Simulation summary

Q: What does PBE+D3 give for the (100) face of epsilon-Cu3Sn (Pmmn) (film 8.4 angstroms in thickness)?
A: The DOS within ~0.2 eV of E_F is 0.315 states/eV per atom.

Q: What does DFT (PBE) give for a (100) film of Ba2PdO3 (about 10 Å thick, with Sr for the outermost Ba)?
A: The DOS within ~0.2 eV of E_F is 0.349 states/eV per atom.

Q: What does revPBE give for a (111) slab of CaCd3 (thickness t ≈ 13 Å) (remark: doubtful)?
A: The DOS within ~0.2 eV of E_F is 0.518 states/eV per atom.

Q: What does DFT (PBE) give for the (11-20) face of PdInSn2 (P-3m1) (film 8.9 angstroms in thickness)?
A: The DOS within ~0.2 eV of E_F is 0.518 states/eV per atom.

Q: What does r2SCAN meta-GGA give for the (110) surface of CoTi (Pm-3m) (6.2 Å film) (remark: doubtful)?
A: The DOS within ~0.2 eV of E_F is 0.663 states/eV per atom.

Task: estimate the DFT-LDA result for the (010) face of TaNbAsP (Imm2) (film 5.1 angstroms in thickness) (remark: doubtful: the cell's symmetry or starting geometry may have kept it from a lower structure).
Answer: DOS within ~0.2 eV of E_F 0.902 states/eV per atom

Q: What does rev-vdW-DF2 give for the (100) face of MnP-type IrSi (film 5.5 angstroms in thickness)?
A: The DOS within ~0.2 eV of E_F is 0.944 states/eV per atom.

Q: What does r2SCAN meta-GGA give for the (10-10) face of L11 PtCu (film 4.7 angstroms in thickness)?
A: The DOS within ~0.2 eV of E_F is 0.832 states/eV per atom.